{"compound": "Ga3CsSe5", "space_group": "P21/c", "system": "spin-unpolarized", "method": "r2SCAN+rVV10", "enthalpy of formation [eV/atom]": -0.92}